Simulation summary

DFT-r2SCAN predicts that an O atom (bonded to 1 In, 1 Ga and 1 Zn; 2.52 Å from the defect) at interstitial H (charge -1; as H on metal; nearest metals In at 1.8 Å, Zn at 2.0 Å, Zn at 2.5 Å, Ga at 3.2 Å and Zn at 3.2 Å) in amorphous InGaZnO<sub>4</sub> generated with a cooling rate of 270 K/ps (remark: not checked against measurements; a learned potential made the glass; usually not the lowest form at this charge; includes a lasting rearrangement of the glass; without the cell's charged background, about 0.2 eV higher per unit of positive charge; with the core hole its sign may differ) has an initial-state O 1s core-level binding energy shift relative to the O average in the defect-free film of 0.06 eV and an initial-state O 1s core-level binding energy shift relative to the same atom in the defect-free structure of 0.07 eV.